Computed values

| Compound | Method | Result |
|---|---|---|
| interface of CdSe0.8125S0.1875 with MgS0.0625Se0.4375Te0.5, strained to ZnTe (001) | HSE06 + SOC | barrier height for electrons going from the first layer to the second layer 1.475 eV; barrier height for holes going from the first layer to the second layer -0.095 eV; calculated band gap Eg of the first layer 1.474 eV; calculated band gap Eg of the second layer 2.854 eV |
| interface of β-Ga2O3 with β-Al0.5In0.25Ga1.25O3, strained to β-Al0.5In0.25Ga1.25O3 (001) | a dielectric-dependent hybrid + SOC | barrier height for electrons going from the first layer to the second layer 0.203 eV; calculated band gap Eg of the first layer 4.972 eV; calculated band gap Eg of the second layer 5.105 eV |